First-principles data

## BBr3 adsorbed on Mo(110)
r2SCAN+rVV10//rev-vdW-DF2 results
remark: the same calculation in rev-vdW-DF2 missed its lab check; some starts fell apart, so it may be short-lived
adsorption energy (negative if bound): -0.96 eV
formation energy (against HBr(g), BH3(g) and H2(g)): -3.05 eV

## free-standing (0001)-cut membrane of corundum-structured Ga2O3 (R-3c) comprising 6 cationic layers, indexed on a 5.0 × 5.0 × 13.4 Å cell, with 1 H2O taken up on each face per 22 Å² cell
r2SCAN+rVV10 results
remark: this method missed its lab check
surface energy (mean of both faces, relative to the crystal and free H2O at 0 K): 0.54 J/m2
energy change from the bare film (per H2O taken up, negative if favorable): -1.295 eV

## gaseous Mo(NtBu)2Br⁻, anion of: bromobis(tert-butylimido)molybdenum
ωB97M-V//ωB97X-D3(BJ) results
ground-state spin multiplicity: 1

## orthorhombic antipolar Hf0.5Zr0.5O2 (space group No. 61, Pbca) containing silicon on 6.25% of its cation sites, stress-free, one quasi-random Hf15Zr15Si2O64 cell
LDA results
remark: not checked against measurements
energy relative to the polar Pca21 phase: 7.0 meV per formula unit

## barium-doped Hf0.5Zr0.5O2 in the polar Pca2_1 phase, Ba on 3.12% of cation sites with compensating V_O on 1.56% of O sites, stress-free, one quasi-random Zr16Hf15BaO63 cell, uniform polarization reversal with the polar and spacer layers swapping roles
LDA results
remark: the same calculation in r2SCAN+rVV10 missed its lab check; real films switch at far lower fields
intrinsic coercive field from the path's steepest slope (forward): 11.2 MV/cm
intrinsic coercive field from the path's steepest slope (backward): 9.4 MV/cm

## defect complex of an oxygen vacancy and an added nitrogen atom near the a-SiO2/a-InGaZnO4 heterointerface (model 2), 0.5 Å into the amorphous InGaZnO4 from interface 1
r2SCAN results
remark: one site in one model; shallow levels aren't counted; a charge that is stable in HSE06 wasn't tried in r2SCAN
stable charge with the Fermi level at the VBM of amorphous InGaZnO4: 0.00 e
stable charge with the Fermi level at the CBM of amorphous InGaZnO4: -1 e

## alpha-quartz SiO2 in P3221, Hf on Si's site next to interstitial H, charge +1, C1 symmetry
r2SCAN results
remark: further local modes may be missing
bond length H-O (at the defect): 0.994 Å
distance H···O (to the nearest acceptor that the defect's H faces): 1.92 Å
net spin moment: 0 μB

## gas-phase reaction BH2OCH(CH2N(CH3)2)(CH3) → CH3N(CH3)CH2CHCH2 + BH2OH
transition-state theory on ωB97M(2)//PBE0-D3(BJ) with Lindemann falloff results
remark: the same calculation in ωB97M-V missed its lab check on main-group rates
log10 of the rate constant in s⁻¹ (300 °C, in 100 Pa of N2): -10.4

## gas-phase dissociation CF3CHFCHF2⁻ (much stretched) → CHF2CFCF3 + H⁻, parent molecule: 1,1,1,2,3,3-hexafluoropropane
ωB97M-V//ωB97X-D3(BJ) results
remark: not checked against measurements
dissociation energy at 0 K: 3.59 eV

## TiAl2 in I41/amd, r2SCAN structure
HSE06 results
product ρλ of resistivity and mean free path (constant mean free path, along a): 17.8 ×10⁻¹⁶ Ω m²
product ρλ of resistivity and mean free path (constant mean free path, along c): 36.1 ×10⁻¹⁶ Ω m²
product ρλ of resistivity and mean free path (constant mean free path, from the conductivity's mean over directions): 21.4 ×10⁻¹⁶ Ω m²

## Ru(0001), with a quarter layer of O in hcp hollows (2×2), reaction RuCp2 → Ru(C5H5)* + C5H5* (RuCp2 = bis(cyclopentadienyl)ruthenium), 1.01 nm² cell, gas at 10 Pa
transition-state theory on optB88-vdW//r2SCAN+rVV10 results
remark: r2SCAN+rVV10 missed its lab check on sticking probabilities; the saddle covers only part of the step; with estimated vibrations
log10 of the rate constant of the reaction from the adsorbed state in s⁻¹ (250 °C): 4.7

## HfO2 in P21/c, baddeleyite structure, axes a < b < c, β = 100°, in hydrostatic tension
r2SCAN results
distance between the Hf-O neighbours that the load stretches most (at 0% mean linear strain): 2.231 Å
distance between the Hf-O neighbours that the load stretches most (at 0.8% mean linear strain): 2.270 Å
distance between the Hf-O neighbours that the load stretches most (at 1.4% mean linear strain): 2.301 Å
distance between the Hf-O neighbours that the load stretches most (at 1.7% mean linear strain): 2.321 Å
distance between the Hf-O neighbours that the load stretches most (at 2% mean linear strain): 2.341 Å
distance between the Hf-O neighbours that the load stretches most (at 2.5% mean linear strain): 2.393 Å

## an isolated pair of neutral Te and Re atoms, lowest electronic state found, relative to the separate atoms
scalar-relativistic Hartree-Fock results
remark: not checked against measurements; lacks spin-orbit coupling, which matters here
interaction energy (1.8 Å apart): 11.49 eV
interaction energy (2 Å apart): 3.868 eV
interaction energy (2.2 Å apart): 0.598 eV
interaction energy (2.4 Å apart): -0.595 eV

## elementary step CH3C(O)CHC(CH2)O* → CH3CCHC(CH2)O* + O* at the Al/Co-terminated (110) surface of CoAl
rev-vdW-DF2 results
remark: the program warned about an electronic state
C-O distance in the transition state (breaking bond): 1.95 Å
magnitude of the transition state's imaginary frequency (rigid slab): 284 cm-1
net Bader charge on the adsorbate in the transition state: -2.69 e
zero-point correction to the forward barrier: -0.09 eV

## extra calcium atom in fluorosilicate glass (SiOF) with F content of 7%, charge 0, mean over cells' lowest sites
DD-PBE0 on r2SCAN geometries results
remark: not checked against measurements; the glass is a bond-switching model
solution energy (against a free Ca atom): -1.79 eV

## CH3CNCH3* dissociation into CH3NCCH2* + H* on ScSi(010) (Sc/Si termination, c < a < b setting)
r2SCAN+rVV10//rev-vdW-DF2 results
remark: the same calculation in rev-vdW-DF2 missed its lab check; the program warned about an electronic state
activation barrier from the adsorbed reactant: 0.80 eV

## the gas-phase dissociation CaCl2 → CaCl + Cl
CCSD(T)//ωB97X-D3(BJ) results
remark: not checked against measurements
bond dissociation energy at 0 K: 4.97 eV

## zinc-blende InAs in F-43m, vacancy on As's site, charge +1, no free-carrier scattering, 1e20 defects/cm³
HSE06 (partly with r2SCAN force constants) + T-matrix and Boltzmann transport results
remark: the same calculation in r2SCAN missed its lab check on dopants that give free carriers; the defect's scattering is probably a little low; a lower structure may have been missed; this charge state may not be the stable one
lattice thermal conductivity at 300 K (free paths limited by boundaries to 20 nm): 2.26 W/(m K)
lattice thermal conductivity at 300 K (free paths limited by boundaries to 100 nm): 3.60 W/(m K)
lattice thermal conductivity at 300 K (free paths limited by boundaries to 1000 nm): 5.56 W/(m K)

## a free-standing (111) film of 3 cation layers cut from monoclinic (P21/c) ZrO2, bare
r2SCAN on r2SCAN+rVV10 geometries results
remark: not checked against measurements
surface energy (mean of both faces): 1.32 J/m2
energy relative to the bulk monoclinic (P21/c) phase: 680.0 meV per cation
magnitude of the difference between its faces' vacuum levels: 0.00 eV

## bare Si(100) slab with p(2×2) dimer buckling, S atom (bonded to 2 Si of the surface) of adsorbed atomic S, coverage 0.85 per nm²
r2SCAN+rVV10 results
shortest bond length S-Si (to the surface): 2.15 Å
longest bond length S-Si (to the surface): 2.19 Å
height above the adsorbate-free surface's top heavy atom: 1.4 Å

## beta-Si3N4 in P63/m, C on Si's site next to interstitial H, net spin 1 μB at charge 0 and 0 μB at charge -1, in a metastable form at charge 0
r2SCAN results
remark: it has rearranged away from the named sites; one charge is never the lowest (negative U)
mass-weighted displacement ΔQ between the charge states (0/-1): 1.01 amu^½ Å
largest displacement of an atom between the charge states (0/-1): 0.11 Å

## pristine TiN(100), reaction [C2H2N3]* + Ru(EtCp)2 → EtCp* + [C2H2N3]Ru(EtCp)* (Ru(EtCp)2 = bis(ethylcyclopentadienyl)ruthenium) at a full inhibitor layer of 1,2,4-triazole (bound by triazole → C2H2N3* + ½ H2; 5.6 per nm²), 1.78 nm² cell, gas at 10 Pa
transition-state theory on rev-vdW-DF2//r2SCAN+rVV10 results
remark: not checked against measurements; from a constrained structure, not a true saddle; with estimated vibrations
log10 of the rate constant of the reaction from the adsorbed state in s⁻¹ (250 °C): -74.1

## isolated neutral Ne–Pt atom pair, lowest electronic state found, spin-unrestricted
scalar-relativistic r2SCAN results
expectation value of S² (0.25 Å apart): 0.00
expectation value of S² (0.3 Å apart): 0.00
expectation value of S² (0.35 Å apart): 0.00
expectation value of S² (0.4 Å apart): 0.00
expectation value of S² (0.45 Å apart): 0.00
expectation value of S² (0.5 Å apart): 0.00

## epitaxial In0.5Ga0.5P constrained to the in-plane lattice of its GaAs(001) substrate, mean line of the regular P atoms inside the In0.5Ga0.5P in a stack
r2SCAN ΔSCF on HSE06 geometries results
remark: one small model of the interface; the alloy is an ordered stand-in
core-level P 2p3/2 binding energy (from the valence band maximum of GaAs, calibrated to one measured line): 128.30 eV